Computed values

With ωB97M-V without VV10//ωB97X-D3(BJ), we obtain for gaseous PO2(OH) (name: hydroxodioxophosphorus) (remark: not checked against measurements) a mean static electronic polarisability of 4.62 Å3.
With ωB97M-V without VV10//ωB97X-D3(BJ), we obtain for gaseous Si(SiCl3)Cl2 (name: dichloro(trichlorosilyl)silicon) (remark: not checked against measurements) a mean static electronic polarisability of 18.3 Å3.
With ωB97M-V without VV10//ωB97X-D3(BJ), we obtain for gaseous Ta(NEt)I3 (name: (ethylimido)triiodotantalum) (remark: not checked against measurements) a mean static electronic polarisability of 27.1 Å3.
Calculations on gaseous SnH3(OSiMe3) (name: trihydrido(trimethylsiloxo)tin) with ωB97M-V without VV10//ωB97X-D3(BJ) (remark: not checked against measurements) yield a mean static electronic polarisability of 15.5 Å3.
With ωB97M-V without VV10//ωB97X-D3(BJ), we obtain for gaseous Hf(NMe2)3 (name: tris(dimethylamido)hafnium) (remark: not checked against measurements) a mean static electronic polarisability of 24.3 Å3.
Calculations on gaseous Ta(NH2)3 (name: triamidotantalum) with ωB97M-V without VV10//ωB97X-D3(BJ) (remark: not checked against measurements) yield a mean static electronic polarisability of 13.5 Å3.
Calculations on gaseous RhOF2 (name: difluorooxorhodium) with ωB97M-V without VV10//ωB97X-D3(BJ) (remark: not checked against measurements) yield a mean static electronic polarisability of 5.54 Å3.
With ωB97M-V without VV10//ωB97X-D3(BJ), we obtain for gaseous AlMeF2 (name: difluoro(methyl)aluminium) (remark: not checked against measurements) a mean static electronic polarisability of 5.29 Å3.
With ωB97M-V without VV10//ωB97X-D3(BJ), we obtain for gaseous W(CO)3(NH3) (name: amminetricarbonyltungsten) (remark: not checked against measurements) a mean static electronic polarisability of 16.1 Å3.
With ωB97M-V without VV10//ωB97X-D3(BJ), we obtain for gaseous RuOBr2 (name: dibromooxoruthenium) (remark: not checked against measurements; a ground state's spin is unsure) a mean static electronic polarisability of 12.9 Å3.
With ωB97M-V without VV10//ωB97X-D3(BJ), we obtain for gaseous IrO2(OH) (name: hydroxodioxoiridium) (remark: not checked against measurements) a mean static electronic polarisability of 6.91 Å3.
With ωB97M-V without VV10//ωB97X-D3(BJ), we obtain for gaseous SeO2F2 (name: difluorodioxoselenium) (remark: not checked against measurements) a mean static electronic polarisability of 5.29 Å3.
Calculations on gaseous P(NMe2)3 (name: tris(dimethylamino)phosphine) with ωB97M-V without VV10//ωB97X-D3(BJ) (remark: not checked against measurements) yield a mean static electronic polarisability of 19.3 Å3.
Calculations on gaseous SiCl2(OH)2 (name: dichlorodihydroxysilane) with ωB97M-V without VV10//ωB97X-D3(BJ) (remark: not checked against measurements) yield a mean static electronic polarisability of 8.68 Å3.
With ωB97M-V without VV10//ωB97X-D3(BJ), we obtain for gaseous WS2 (name: tungsten disulfide) (remark: not checked against measurements; a ground state's spin is unsure) a mean static electronic polarisability of 13.8 Å3.
Calculations on gaseous Si(NMe2) (name: (dimethylamido)silicon) with ωB97M-V without VV10//ωB97X-D3(BJ) (remark: not checked against measurements) yield a mean static electronic polarisability of 11.1 Å3.